aqueous cleavage of the Si-H bond of SiH(NH2)2-H (a cluster model of hydrogen-rich nitride or polysilazane) by water, neat H₂O, associative path, 3 added explicit H₂O
functional: ωB97M-V/C-PCM//B3LYP-D4
remark: this method missed its lab check; another path, with a much lower barrier, may be taken instead
ΔG‡(25 °C, largest rise from reactants or any earlier minimum): 76.4 kJ/mol
log10(k$_{Eyring}$/s⁻¹) per bond at 25 °C in pure water: -0.6

Si-N bond breaking by HF(aq) in SiCN modeled as a SiF$_3$-NHSi(CH$_3$)$_3$ cluster, explicit solvation by 3 further H2O, 1 mol dm⁻³ etchant, by an associative mechanism
functional: ωB97M-V/SMD//B3LYP-D4
remark: this method missed its lab check; ωB97M-V's Si-N barriers are far below those from measured etch rates
ΔG‡(25 °C, largest rise from reactants or any earlier minimum): 66.9 kJ/mol
log10(k$_{Eyring}$/s⁻¹) per bond at 25 °C with 1 mol/L etchant: 1.1

aqueous cleavage of the Si-O bond of SiF-O at a bridgehead of the cage Si(OSiH2O)3SiH (a cluster model of SiO2) by HF, explicit solvation by 3 further H2O, 1 mol dm⁻³ etchant, by an associative mechanism
functional: ωB97M-V/SMD//B3LYP-D4
remark: this method missed its lab check
ΔG‡(25 °C, largest rise from reactants or any earlier minimum): 55.7 kJ/mol
log10(k$_{Eyring}$/s⁻¹) per bond at 25 °C with 1 mol/L etchant: 3.0
Eyring log(k$_2$/M⁻¹ s⁻¹) per bond at 25 °C and infinite dilution: 3.0

hydrolysis of the Si-Si bond in SiH$_2$(SiH$_3$)-SiH$_3$ (a cluster model of silicon) in aqueous solution, 6 additional explicit water molecules, pure water, associative pathway, not the lowest one found
functional: LC-ωPBE-D3(BJ)/SMD//B3LYP-D4
remark: this method missed its lab check
ΔG‡(25 °C, largest rise from reactants or any earlier minimum): 128.5 kJ/mol

Si-N cleavage reaction in silicon nitride wet etching by aqueous OH⁻ (model cluster Si(NH$_2$)$_2$F-NHSiH$_3$), 6 additional explicit H₂O, etchant at 1 mol L⁻¹, alternative pathway (associative) rather than the lowest found
functional: ωB97M-V/C-PCM//B3LYP-D4
remark: this method missed its lab check; ωB97M-V's Si-N barriers are far below those from measured etch rates
ΔG‡(25 °C, largest rise from reactants or any earlier minimum): 56.1 kJ/mol

Ge–Si bond cleavage in GeH(SiH$_3$)(OH)-SiH$_3$ (SiGe cluster model) by OH⁻ and N(CH$_3$)$_4$⁺ in aqueous solution, 1 M pre-complexed etchant, +3 explicit H2O, direct reaction, no adduct formed
functional: r2SCAN-D4/SMD//B3LYP-D4
remark: this method missed its lab check; ωB97M-V's barriers for Ge and SiGe are far above those from measured etch rates
ΔG‡(25 °C, largest rise from reactants or any earlier minimum): 90.6 kJ/mol
log10 k (Eyring, per bond, k in s⁻¹, 25 °C, 1 M preassociated etchant): -3.1

the aqueous oxidation of the Ge-Si bond of GeH(SiH3)(OH)-SiH3 (a cluster model of SiGe) by H2O2 with HF, 3 further explicit waters, etchant at 1 mol/L, its parts already together, an alternative to the lowest path found, multistep oxidation
functional: r2SCAN-D4/SMD//B3LYP-D4
remark: this method missed its lab check; ωB97M-V's barriers for Ge and SiGe are far above those from measured etch rates
ΔG‡(25 °C, largest rise from reactants or any earlier minimum): 59.6 kJ/mol

Si-O bond breaking by H$_3$PO$_4$(aq) in SiO$_2$ modeled as a SiF$_3$-OSi(OH)$_3$ cluster, 6 additional explicit H₂O, etchant at 1 mol L⁻¹, alternative pathway (associative) rather than the lowest found
functional: PBE0-D3(BJ)/SMD//B3LYP-D4
remark: this method missed its lab check
ΔG‡(25 °C, largest rise from reactants or any earlier minimum): 52.1 kJ/mol

breaking of the Si-N bond of the SiN_x model cluster Si(OH)$_2$F-NHSiH$_3$ by the H$_3$PO$_4$/H$_3$O⁺ pair in water, reactants plus 3 explicit H2O, preformed etchant complex conc. 1 M, associative mechanism
functional: r2SCAN-D4/SMD//B3LYP-D4
remark: this method missed its lab check; ωB97M-V's Si-N barriers are far below those from measured etch rates
ΔG‡(25 °C, largest rise from reactants or any earlier minimum): 29.0 kJ/mol
log10 k (Eyring, per bond, k in s⁻¹, 25 °C, 1 M preassociated etchant): 7.7

aqueous cleavage of the Si-H bond of Si(OSiH3)2(SiH3)-H (a cluster model of silicon's native oxide) by acid hydrolysis with H3O⁺, direct mechanism with no adduct intermediate, 3 additional explicit waters, etchant concentration 1 mol/L
functional: r2SCAN-D4/SMD//B3LYP-D4
remark: this method missed its lab check; probably too high, as the hydronium must stay beside the bond
ΔG‡(25 °C, largest rise from reactants or any earlier minimum): 105.0 kJ/mol
log10(k$_{Eyring}$/s⁻¹) per bond at 25 °C with 1 mol/L etchant: -5.6

Si-O bond breaking by F⁻ in the water-solvated Si(CH$_3$)(OH)$_2$-OSiH$_3$ cluster model of a low-dielectric-constant organosilicate, explicit solvation by 6 further H2O, 1 mol dm⁻³ etchant, by an associative mechanism
functional: ωB97M-V/SMD//B3LYP-D4
remark: this method missed its lab check
ΔG‡(25 °C, largest rise from reactants or any earlier minimum): 57.3 kJ/mol
log10(k$_{Eyring}$/s⁻¹) per bond at 25 °C with 1 mol/L etchant: 2.8
Eyring log(k$_2$/M⁻¹ s⁻¹) per bond at 25 °C and infinite dilution: 2.8

cleavage of the Si–N bond in the silicon nitride model cluster Si(OH)3-NHSi(OH)3 by aqueous HF2⁻ in the presence of NH4⁺, 1 M pre-complexed etchant, +3 explicit H2O, associative route, alternative to the lowest route found
functional: r2SCAN-D4/SMD//B3LYP-D4
remark: this method missed its lab check; ωB97M-V's Si-N barriers are far below those from measured etch rates
ΔG‡(25 °C, largest rise from reactants or any earlier minimum): 38.3 kJ/mol